Compound; Space group; System; Theory; Remark; Result
amorphous In-Zn-O with In:Zn = 2:1; -; "In atom (neighbours O at 2.13, 2.16, 2.18, 2.21 and 2.61 Å; H at 1.81 Å; nearest metal In at 3.24 Å; 1.81 Å from the defect) at interstitial H (charge -1; as H on metal; nearest metals In at 1.8 Å, In at 1.9 Å, In at 3.0 Å, In at 3.4 Å and Zn at 3.7 Å)"; r²SCAN; "not checked against measurements; a learned potential made the glass; usually not the lowest form at this charge; includes a lasting rearrangement of the glass; without the cell's charged background, about 0.2 eV higher per unit of positive charge; with the core hole its sign may differ"; "initial-state chemical shift of the In 1s binding energy from its mean in the defect-free film 0.25 eV; defect-induced initial-state shift in the In 1s binding energy of the same atom -0.12 eV"
subsurface interstitial Cl under the Si-terminated hexagonal MoSi2(10-11) surface; -; 1.4 Cl atoms/nm², most stable site 2.15 to 4.3 Å deep; r2SCAN+rVV10 on rescaled rev-vdW-DF2 geometries; "the same calculation in rev-vdW-DF2 missed its lab check on pure metals; metastable, as a structure with a displaced host atom lies over 1 eV lower"; "E_abs of Cl (gas ref. HCl − 0.5 H2, exothermic negative) 8.34 eV; energy relative to adsorbed Cl 9.72 eV"
Mn-decorated Σ5(001) twist GB in fcc-Ir; -; substituting for Ir, 1.35 solute atoms per nm²; r2SCAN + Landauer transport; "this method missed its lab check on pure metals' clean boundaries; what a magnetic solute adds depends strongly on the functional; may not be converged"; "Δγ_GB (specific resistance change from the clean GB) 0.070 fΩ m²; specific resistance (resistance × area) 0.673 fΩ m²; electron reflection coefficient R (mean) 57.7 %; area-normalized Landauer conductance 0.8571 ×10¹⁵ S/m²"
ferroelectric Pca21-phase HfO2 with uncompensated V_O (3.12% of O sites); -; (001) film at +2% biaxial strain, Hf32O62 cell, uniform polarization reversal with the polar and spacer layers swapping roles; r2SCAN+rVV10; not checked against measurements; "end-point energy difference of the switching path (final minus initial) at fixed dopant arrangement 18.3 meV per formula unit; P_s along c (ΔP/2) 47.6 μC/cm2"
the reaction Ru(PhEt)(chd)* → Ru(PhEt)* + chd* on Ru(10-11); -; PhEt: ethylbenzene, chd: 1,3-cyclohexadiene; optB88-vdW//rev-vdW-DF2; "this method puts whole depositions too far uphill; an adsorbed state has a lower form, perhaps behind a barrier"; reaction energy for separately adsorbed reactants and products -2.86 eV
hydrogenated amorphous silicon carbonitride (SiCN:H) with 21% H (modelled as Si46N32C26H28); -; reaction Si-H + HBr → Si-Br + H2 of one molecule with one Si-H bond, at one 1.5 Å bond picked as typical, with the attacked Si bonded to H at 1.50, C at 1.78, C at 1.82 and C at 1.97 Å, and the leaving H to 1 Si; r2SCAN+rVV10; "the glass is a bond-switching model; other bonds change too; this glass's gap and easiest reactions may be those of defects"; zero-point energy (ZPE) contribution to the transition state energy, referenced to the isolated molecule and the empty glass 0.05 eV
clean MgO(100); -; "C atom (bonded to 3 H and N; one of 2 alike) of intact adsorbed SiH3(NMe2), coverage 0.71 per nm²"; HSE06 ΔSCF on r2SCAN+rVV10 geometries; its lab check passed, but had no case like this; binding energy E_b of the carbon 1s level with respect to the vacuum level of the surface without adsorbates (calibrated to one measured line) 290.01 eV
selenium-doped GaP (F-43m) with a dopant concentration of 7.7×10²⁰ atoms/cm³ (3.12% of the phosphorus replaced); -; periodic array of neutral dopants, at the undoped r2SCAN lattice, no spin-orbit coupling; TASK on r2SCAN geometries; the same calculation in HSE06 missed its lab check; "optical effective mass of the undoped host in the rigid-band approximation at the same electron concentration 0.402 m₀; bare plasma frequency ω_p of the pristine host under rigid-band n-type doping to the same carrier density 1.63 eV"
gas-phase dissociative electron attachment e⁻ + BCl3(NMe3) → BCl3⁻ + NMe3; -; -; CCSD(T)//ωB97X-D3(BJ); not checked against measurements; thermodynamic threshold energy at 0 K 0.92 eV
cubic Ga7AlAs8; F-43m; W dopant on a Ga site, an ordered alloy, on the 4a site with 4 As neighbours at a mean 2.46 Å; r2SCAN with HSE06 band edges; -; "zero-phonon energy for hole capture at a centre of charge 0 0.95 eV; Franck–Condon shift for hole capture at charge 0 0.05 eV; free-to-bound emission linewidth at room temperature (hole capture in charge state 0) 0.12 eV"
amorphous Ga-Zn-O with Ga:Zn = 1:2; -; Zn atom (bonded to 4 O at 1.93 to 2.07 Å), defect-free, quenched sample 7; r²SCAN; "such values missed their lab check; a learned potential made the glass"; "⁶⁷Zn quadrupole coupling C_Q (eQV_zz/h) 15.4 MHz; asymmetry η_Q of the quadrupole coupling tensor 0.66"
gas-phase dissociative ionization e⁻ + TaCl(NMe2) → TaCl + NMe2⁺ (rearranged) + 2 e⁻; -; -; ωB97M-V//ωB97X-D3(BJ); "not checked against measurements; a ground state's spin is unsure; spin-contaminated"; thermodynamic threshold energy at 0 K 9.94 eV
ZnTe; F-43m; P on Te's site next to interstitial H, charge 0, C3v symmetry, local vibrational mode: the 2nd highest of 7 found about its light atoms, a bend or wag of H across its bond to P, 2-fold degenerate; r²SCAN; the defect has a further local mode, which wasn't calculated; "harmonic frequency 523 cm⁻¹; harmonic vibrational frequency (64-site supercell, single k-point) 549 cm⁻¹; harmonic frequency with the defect's H replaced by D 396 cm⁻¹"
(110)-oriented W surface carrying 50% of a monolayer of O in threefold hollows with 2×1 ordering; -; reaction Ti(NMe2)4 → Ti(NMe2)3* + NMe2* (dissociative adsorption), 1.13 nm² cell; RPBE//r2SCAN+rVV10; not checked against measurements; "E_ads before reaction (negative = bound) 1.82 eV; E_rxn (product vs. separated reactants) 0.85 eV; energy change from the separated reactants to the product, at the best site located 0.57 eV"
CCCC(CF2)O* on Al/Cu-terminated η2-CuAl(001), Miller indices in the b < c < a setting; -; -; rev-vdW-DF2; -; "shortest C–Al bond length between adsorbate and surface 1.93 Å; shortest C–Cu bond length between adsorbate and surface 2.18 Å; shortest O–Al bond length between adsorbate and surface 1.80 Å; r_max(C–C), adsorbate-internal bonds 1.49 Å; intra-adsorbate C–O bond length 1.32 Å; intra-adsorbate C–F bond length 1.38 Å"
ZnF2(110) surface; -; ligand transfer F* + BBr3 → Br* + BFBr2, which hands Br to a top Zn atom (originally bonded to 5 F), 1.65 nm² cell; r2SCAN+rVV10; not checked against measurements; energy of the most stable bound state found, relative to the separated reactants -2.14 eV
(NH2 + H)/AlN(10-10) at full coverage (one NH2 atop each surface Al, one H atop each surface N); -; "band of the Al-N stretch of NH2 bonded to Al (the higher in wavenumber of 2 such; one mode per cell) at the reacting site before the step N-H* + MoO2Cl2 → N-MoO2Cl* + HCl, 0.9 nm² cell"; r2SCAN+rVV10; less sure, as it couples to atoms that were held; "harmonic vibrational frequency 764 cm⁻¹; harmonic frequency with H replaced by D 728 cm⁻¹"
β-silicon carbide; -; defect pair of a C-on-Si antisite defect and a C-on-Si antisite defect, 3C polytype, charge +1, spin 1/2, about Cs symmetry, nucleus: Si with 4 C at 1.88 to 1.92 Å, 4.3 Å from the atom with the most spin; HSE06; the isotropic part lacks core polarization; "Fermi-contact hyperfine coupling a for silicon-29 -13.1 MHz; anisotropic ²⁹Si hyperfine constant b (A∥ = a + 2b) -2.03 MHz"
amorphous In-Ga-Zn oxide (In:Ga:Zn = 5:1:3); -; "In atom (bonded to 5 O; 3.08 Å from the defect) at interstitial H (charge -1; as a hydroxyl; nearest metals Zn at 2.6 Å, In at 2.6 Å, Ga at 2.6 Å, Zn at 2.6 Å and Ga at 2.7 Å)"; r²SCAN; "not checked against measurements; a learned potential made the glass; it may ionize in a larger cell; metals trap two of the electrons, and in HSE06 such forms are almost never as stable as charge +1; includes a lasting rearrangement of the glass; without the cell's charged background, about 0.2 eV higher per unit of positive charge; with the core hole its sign may differ"; "initial-state chemical shift of the In 1s binding energy from its mean in the defect-free film 0.27 eV; defect-induced initial-state shift in the In 1s binding energy of the same atom 0.03 eV"
hydroxylated (001) face of monoclinic-phase HfO2 with bridge-bonded OH at an areal density of 7.6 nm⁻²; -; "band of the bend of OH bonded to two Hf (the 2nd highest in wavenumber of 4 such; 2 modes per cell) at the reacting site before the step O-H* + (O)2HfCl2* → (O)3HfCl* + HCl (earlier: HfCl4 binds at O-H and loses Cl as HCl, then the grafted group loses Cl as HCl to another O-H; one surface proton had also moved), 1.1 nm² cell"; PBEsol; not checked against measurements; IR intensity per cell from the dynamic dipole normal to the surface 31 km/mol
amorphous In-Ga-Zn oxide (In:Ga:Zn = 1:2:1); -; "O atom (bonded to 3 In and 1 Ga; to 2 In and 1 Ga without the defect; 2.67 Å from the defect) at an O vacancy with one H 3.9 Å away (charge -1; as H on metal; the missing O was bonded to 1 In and 2 Ga; the metals nearest to the vacant site are In at 1.4 Å, Ga at 1.7 Å, Zn at 2.2 Å, Ga at 2.8 Å and Zn at 3.6 Å)"; LAK on r2SCAN geometries; "such values missed their lab check; a learned potential made the glass; metals trap two of the electrons, and in HSE06 such forms are almost never as stable as charge +1; the sign means little, as η is near 1"; ¹⁷O QCC (C_Q) 2.22 MHz
zinc blende SiGe; -; defect pair of a B dopant on a Ge site and a Sb dopant on a Si site, an ordered alloy, charge 0, C3v symmetry, local vibrational mode: the 2nd highest of 3; HSE06 at r2SCAN's lattice; -; harmonic vibrational frequency (64-site supercell, single k-point) 520 cm⁻¹
beryllium-doped SiGe (F-43m) with a dopant concentration of 7.3×10²⁰ atoms/cm³ (3.12% of the germanium replaced); -; ordered alloy, periodic array of neutral dopants, at the undoped r2SCAN lattice, no spin-orbit coupling; LAK on r2SCAN geometries; not checked against measurements; "Fermi level position below the VBM in a rigid-band model of the undoped host with the same number of holes 0.442 eV; Fermi-level DOS of the undoped crystal in the rigid-band approximation (RBA) at the same hole density p 5.6e+21 per eV per cm³"
α-alumina; -; defect pair of a C dopant on an O site and a Mg dopant on an Al site, charge -1, spin 1, about C1 symmetry, nucleus: Mg with 5 O at 1.93 to 2.17 Å and 1 C at 2.20 Å, part of the defect, 2.2 Å from the atom with the most spin; HSE06; -; "²⁵Mg quadrupolar coupling constant C_Q 5.33 MHz; asymmetry of the EFG tensor 0.36; atomic spin population (Voronoi partitioning) 0.057 electrons; s-projected spin magnetization within the atom's PAW sphere 0.006 electrons; l = 1 component of the spin population in the atom's PAW sphere 0.010 electrons; d-projected spin magnetization within the atom's PAW sphere 0.007 electrons"